InGa₂AsSb₂ (space group #44), (100)-oriented surface, 8.6 Å thin film by HISS => ionization potential 5.35 eV
YFeF₆ (space group #225), (001)-oriented surface, 12.3 Å thin film by DFT (PBEsol) => net moment 0.62 μB per atom
Ba₂AuSe (space group #59), (010)-oriented surface, 13.1 Å thin film by HSEsol => density of states within about 0.2 eV of the Fermi level 0.570 states/eV per atom
AgSbTe (space group #12) by DFT-LDA => density of states within about 0.4 eV of the Fermi level 0.324 states/eV per atom
Mg₂Ge₂P₃Sb (space group #5) by r2SCAN meta-GGA => bulk modulus 63 GPa
PtAu2 (space group P-3m1) by vdW-DF2 (remark: doubtful: it includes the strain energy of another functional's geometry) => energy of formation 0.20 eV per atom
ordered WTe₀.₇₅S₁.₂₅ (space group #8) by HSE06 hybrid DFT (remark: doubtful: it includes the strain energy of another functional's geometry) => energy of mixing from WS2 and WTe2 in the P63/mmc structure 26.93 meV/atom
In₂Ga₄Te₃S₃, point defect Bi(Te) (next to 3 Ga) in a sheet, site fraction 1/9 by PBEsol+D3 (remark: doubtful: it includes the strain energy of another functional's geometry) => substitution energy 1.26 eV
Mg₈Pt₂Bi₃ (space group #65) by r2SCAN meta-GGA => density of states within about 0.4 eV of the Fermi level 0.320 states/eV per atom
MnCo₃Se₄ (space group #215) by OFR2 => density of states within about 0.4 eV of the Fermi level 0.980 states/eV per atom, spin polarisation near the Fermi level -7.20 %, largest spin moment on one atom 3.768 μB
NaAlP2S6 (space group Fdd2) by r2SCAN meta-GGA => theoretical widest gap near the Fermi level 3.055 eV, theoretical gap between filled and empty levels 3.055 eV
PdIn (space group #12), (100)-oriented surface, 17.7 Å thin film by HISS => theoretical band gap 0.00 eV [experimental value: bulk PdIn (B2, Pm-3m): band gap 0 eV (a metal, no gap)]
La2Au4GaGe3 (space group P-4m2), Tl substituting for Ga, 1 in 4 by DFT (PBEsol) => density of states within about 0.4 eV of the Fermi level 0.372 states/eV per atom
MgTl₂SiTe₃Se (space group #8) by PET-OMat-S (machine-learned potential) => transverse speed of sound in a polycrystal 1.237 km/s, elastic Debye temperature 128.8 K
Fe2Rh6B (space group Fm-3m) by PET-OMat-S (machine-learned potential) => energy of formation -0.06 eV per atom
KLiTlSb (space group #160), (112̄0)-oriented surface, 7.1 Å thin film by DFT-LDA => theoretical smallest direct gap 0.389 eV